KAsSe2 (Cc) was studied in r2SCAN+rVV10, where its elastic tensor component C11 equals 26.9 GPa, its elastic tensor component C12 equals 10.0 GPa, its elastic tensor component C13 equals 7.3 GPa, its elastic tensor component C22 equals 22.1 GPa, its elastic tensor component C23 equals 4.9 GPa and its elastic tensor component C33 equals 46.4 GPa.

Zr6NbRh2 (C2/m) was studied in r2SCAN meta-GGA, where its elastic tensor component C44 equals 40.3 GPa, its elastic tensor component C55 equals 49.5 GPa, its elastic tensor component C66 equals 34.3 GPa, its elastic tensor component C15 equals -0.4 GPa, its elastic tensor component C25 equals -0.9 GPa and its elastic tensor component C35 equals -8.6 GPa.

LaMg2Zn2Ga2 (R-3m) was studied in r2SCAN meta-GGA, where its elastic tensor component C11 equals 146 GPa, its elastic tensor component C12 equals 30.7 GPa, its elastic tensor component C13 equals 29.9 GPa, its elastic tensor component C33 equals 98.3 GPa, its elastic tensor component C44 equals 49.4 GPa and its elastic tensor component C14 equals 9.5 GPa.

Within r2SCAN meta-GGA, SrCuSF (P4/nmm) is found to have an elastic tensor component C11 of 142 GPa, an elastic tensor component C12 of 34.2 GPa, an elastic tensor component C13 of 53.7 GPa, an elastic tensor component C33 of 104 GPa, an elastic tensor component C44 of 42.4 GPa and an elastic tensor component C66 of 25.6 GPa.

SrMg6Au4 (P-6m2) was studied in r2SCAN meta-GGA, where its elastic tensor component C11 equals 89.5 GPa, its elastic tensor component C12 equals 48.7 GPa, its elastic tensor component C13 equals 54.6 GPa, its elastic tensor component C33 equals 87.0 GPa and its elastic tensor component C44 equals 29.5 GPa.

Within r2SCAN meta-GGA, Co6NiAs4 (P-6m2) is found to have an elastic tensor component C11 of 278 GPa, an elastic tensor component C12 of 126 GPa, an elastic tensor component C13 of 116 GPa, an elastic tensor component C33 of 211 GPa and an elastic tensor component C44 of 62.3 GPa.

HfV2Se6 (C2/m) was studied in r2SCAN+rVV10, where its elastic tensor component C46 equals 15.3 GPa.

Hf3Cu2Al7 (R-3m) was studied in r2SCAN meta-GGA, where its elastic tensor component C11 equals 246 GPa, its elastic tensor component C12 equals 60.5 GPa, its elastic tensor component C13 equals 75.3 GPa, its elastic tensor component C33 equals 253 GPa, its elastic tensor component C44 equals 93.8 GPa and its elastic tensor component C14 equals -2.0 GPa.

Sc3Ni2Si4 (Pnma) was studied in r2SCAN meta-GGA, where its elastic tensor component C11 equals 232 GPa, its elastic tensor component C12 equals 80.6 GPa, its elastic tensor component C13 equals 80.6 GPa, its elastic tensor component C22 equals 240 GPa, its elastic tensor component C23 equals 90.5 GPa and its elastic tensor component C33 equals 190 GPa.

RbNaPtP2 (Cmcm) was studied in r2SCAN meta-GGA, where its elastic tensor component C11 equals 60.3 GPa, its elastic tensor component C12 equals 21.9 GPa, its elastic tensor component C13 equals 9.4 GPa, its elastic tensor component C22 equals 65.9 GPa, its elastic tensor component C23 equals 32.1 GPa and its elastic tensor component C33 equals 42.6 GPa.

Sr2ZnMoO6 (P21/c) was studied in r2SCAN meta-GGA, where its elastic tensor component C44 equals 75.3 GPa, its elastic tensor component C55 equals 80.3 GPa, its elastic tensor component C66 equals 39.7 GPa, its elastic tensor component C15 equals -2.9 GPa, its elastic tensor component C25 equals 0.1 GPa and its elastic tensor component C35 equals 1.2 GPa.

Within r2SCAN meta-GGA, ScTiRu2 (Fm-3m) is found to have an elastic tensor component C11 of 361 GPa, an elastic tensor component C12 of 106 GPa and an elastic tensor component C44 of 64.7 GPa.

Sr2Zn(SeO3)3 (P-1) was studied in r2SCAN meta-GGA, where its elastic tensor component C45 equals -4.2 GPa, its elastic tensor component C46 equals -0.6 GPa and its elastic tensor component C56 equals -2.7 GPa.

Within r2SCAN meta-GGA, Tl2MnInO6 (P1) is found to have an elastic tensor component C11 of 268 GPa, an elastic tensor component C12 of 143 GPa, an elastic tensor component C13 of 101 GPa, an elastic tensor component C22 of 231 GPa, an elastic tensor component C23 of 90.5 GPa and an elastic tensor component C33 of 162 GPa.

Y3InO (P1) was studied in r2SCAN+rVV10, where its elastic tensor component C44 equals 30.3 GPa, its elastic tensor component C55 equals 30.0 GPa, its elastic tensor component C66 equals 36.4 GPa, its elastic tensor component C14 equals 8.6 GPa, its elastic tensor component C15 equals -6.8 GPa and its elastic tensor component C16 equals -5.3 GPa.

Within r2SCAN+U, cubic perovskite cesium manganese fluoride is found to have an elastic tensor component C11 of 110 GPa, an elastic tensor component C12 of 47.2 GPa and an elastic tensor component C44 of 35.3 GPa.

Within r2SCAN+U, clinopyroxene CaFeGe2O6 is found to have an elastic tensor component C46 of 4.0 GPa.

W3Cr2 (P4/mmm) was studied in r2SCAN meta-GGA, where its elastic tensor component C11 equals 523 GPa, its elastic tensor component C12 equals 167 GPa, its elastic tensor component C13 equals 186 GPa, its elastic tensor component C33 equals 530 GPa, its elastic tensor component C44 equals 119 GPa and its elastic tensor component C66 equals 125 GPa.

Within r2SCAN+rVV10, C8H8ClN3S (P-1) is found to have an elastic tensor component C44 of 5.6 GPa, an elastic tensor component C55 of 20.1 GPa, an elastic tensor component C66 of 8.9 GPa, an elastic tensor component C14 of 3.9 GPa, an elastic tensor component C15 of -14.6 GPa and an elastic tensor component C16 of -7.7 GPa.

CuC2N8·H2O (C2/c) was studied in r2SCAN meta-GGA, where its elastic tensor component C11 equals 200 GPa, its elastic tensor component C12 equals 72.5 GPa, its elastic tensor component C13 equals 61.9 GPa, its elastic tensor component C22 equals 64.5 GPa, its elastic tensor component C23 equals 40.7 GPa and its elastic tensor component C33 equals 46.0 GPa.

Within r2SCAN meta-GGA, La5Pd2Au5 (C2/m) is found to have an elastic tensor component C11 of 96.8 GPa, an elastic tensor component C12 of 69.7 GPa, an elastic tensor component C13 of 62.3 GPa, an elastic tensor component C22 of 107 GPa, an elastic tensor component C23 of 66.3 GPa and an elastic tensor component C33 of 95.5 GPa.

Within r2SCAN meta-GGA, MgPd4Sn3 (I4/mmm) is found to have an elastic tensor component C11 of 161 GPa, an elastic tensor component C12 of 90.9 GPa, an elastic tensor component C13 of 105 GPa, an elastic tensor component C33 of 145 GPa, an elastic tensor component C44 of 26.5 GPa and an elastic tensor component C66 of 18.4 GPa.

Within r2SCAN+rVV10, ordered SnSe0.5S0.5 (P21/m) is found to have an elastic tensor component C11 of 35.5 GPa, an elastic tensor component C12 of 32.2 GPa, an elastic tensor component C13 of 18.4 GPa, an elastic tensor component C22 of 80.2 GPa, an elastic tensor component C23 of 15.1 GPa and an elastic tensor component C33 of 54.8 GPa.

Y3Cu7Zn2 (R-3m) was studied in r2SCAN meta-GGA, where its elastic tensor component C11 equals 152 GPa, its elastic tensor component C12 equals 80.1 GPa, its elastic tensor component C13 equals 71.4 GPa, its elastic tensor component C33 equals 176 GPa, its elastic tensor component C44 equals 43.3 GPa and its elastic tensor component C14 equals 3.2 GPa.

Within r2SCAN meta-GGA, Y4PdSn3 (Pmm2) is found to have an elastic tensor component C11 of 107 GPa, an elastic tensor component C12 of 66.7 GPa, an elastic tensor component C13 of 44.3 GPa, an elastic tensor component C22 of 106 GPa, an elastic tensor component C23 of 39.5 GPa and an elastic tensor component C33 of 138 GPa.

Co2Mn3Cr(PO4)6 (P1) was studied in r2SCAN+U, where its elastic tensor component C45 equals 6.5 GPa, its elastic tensor component C46 equals -6.9 GPa and its elastic tensor component C56 equals 20.0 GPa.

CaRuCu (Imma) was studied in r2SCAN meta-GGA, where its elastic tensor component C11 equals 253 GPa, its elastic tensor component C12 equals 75.9 GPa, its elastic tensor component C13 equals 83.4 GPa, its elastic tensor component C22 equals 129 GPa, its elastic tensor component C23 equals 86.3 GPa and its elastic tensor component C33 equals 151 GPa.

Within r2SCAN meta-GGA, Y3Rh2IrSn3 (P-62m) is found to have an elastic tensor component C11 of 142 GPa, an elastic tensor component C12 of 91.0 GPa, an elastic tensor component C13 of 128 GPa, an elastic tensor component C33 of 91.0 GPa and an elastic tensor component C44 of 48.3 GPa.

Ca3Ni2O6 (I4/mmm) was studied in r2SCAN+U, where its elastic tensor component C11 equals 219 GPa, its elastic tensor component C12 equals 100 GPa, its elastic tensor component C13 equals 82.5 GPa, its elastic tensor component C33 equals 214 GPa, its elastic tensor component C44 equals 52.9 GPa and its elastic tensor component C66 equals 87.2 GPa.

Y3C (Immm) was studied in r2SCAN+rVV10, where its elastic tensor component C11 equals 136 GPa, its elastic tensor component C12 equals 28.9 GPa, its elastic tensor component C13 equals 18.5 GPa, its elastic tensor component C22 equals 145 GPa, its elastic tensor component C23 equals 30.0 GPa and its elastic tensor component C33 equals 101 GPa.

PdCuAuAl (F-43m) was studied in r2SCAN meta-GGA, where its elastic tensor component C11 equals 171 GPa, its elastic tensor component C12 equals 164 GPa and its elastic tensor component C44 equals 81.6 GPa.

Within r2SCAN+U, cobalt hydroxyarsenate (Co2(AsO4)(OH)) (Pnnm) is found to have an elastic tensor component C11 of 103 GPa, an elastic tensor component C12 of 64.2 GPa, an elastic tensor component C13 of 69.1 GPa, an elastic tensor component C22 of 171 GPa, an elastic tensor component C23 of 70.9 GPa and an elastic tensor component C33 of 160 GPa.